DFT results

r²SCAN gives Ti6BN3 [P21/m] an E_form of -1.4 eV per atom.
r²SCAN predicts that Cu2ZrSn [Fm-3m] has an E_form of -0.2 eV per atom.
r2SCAN+rVV10 gives CaHfN2 [R-3m] an E_form of -1.9 eV per atom.
r2SCAN+rVV10 gives Au2SnF8 [P-1] an E_form of -1.8 eV per atom.
r2SCAN+rVV10 predicts that Rh4Sn5 [P-4c2] has an E_form of -0.5 eV per atom.
HSE06 gives delafossite SmCuO2 an E_form of -2.4 eV per atom.
r2SCAN+U gives La2NiTiO6 [P21/c] an E_form of -3.2 eV per atom.
r2SCAN+rVV10 gives CaPd3P16F48 [R3m] an E_form of -2.4 eV per atom.
r2SCAN+rVV10 predicts that In2TeS2 [R3m] has an E_form of -0.6 eV per atom.
r²SCAN predicts that La32AsN31 [Pm-3m] has an E_form of -1.5 eV per atom.
r²SCAN gives Ta4CoGe [I422] (without spin polarization) an E_form of -0.3 eV per atom.
r2SCAN+D4 gives AgAlP2Se6 [C2] an E_form of -0.4 eV per atom.
r²SCAN gives BaMg2Zn3 [Cmcm] an E_form of -0.2 eV per atom.
r²SCAN predicts that Cu2C3S3 [P-1] has an E_form of 0.0 eV per atom.
PBEsol predicts that Sc5Bi4Te [I4/m] has an E_form of -0.8 eV per atom.
r²SCAN predicts that AgAlSnS4 [I-4] has an E_form of -0.7 eV per atom.